Li3VSSe3 in R3m; PBEsol; volume 27.6 Å³/atom
MnCuSi2 in P21; PET-OMat-S (machine-learned potential); shear modulus (Hill average) 83.45 GPa; Young's modulus (Hill average) 215.6 GPa; Poisson's ratio (Hill average) 0.292; longitudinal speed of sound in a polycrystal 6.806 km/s; transverse speed of sound in a polycrystal 3.692 km/s; elastic Debye temperature 538.0 K
Zn2SbPO6 in Cmcm; HSE06; calculated band gap 4.50 eV
K3ErV2O8 in P-3m1; PBEsol0; calculated band gap 5.70 eV
HfPt2Se6 in C2/m; MGGAC (remark: doubtful); extinction coefficient at 589 nm 1.172
PdCuSn4 in P4/mmm, under uniaxial strain of +0.75% in the [001] direction; HSE06; calculated band gap 0.00 eV
Pd2BiTe3 in P-3m1; PET-OMat-S (machine-learned potential); volume 26.2 Å³/atom
Zr6AuSn in Pm-3; PBEsol; bulk modulus 121 GPa
WV2CN2 in I4/mmm; PET-OMat-S (machine-learned potential); bulk modulus 300 GPa
K2SnAs2 in Ibam; r2SCAN; hole mass (harmonic mean over directions) 1.388 m_e
Be2SnGePAs3 in P1; PBEsol; mean electron effective mass 0.30 m_e
Ni2Mo2Si3Ge in P4mm; LDA (VWN); density of states within about 0.2 eV of the Fermi level 0.743 states/eV per atom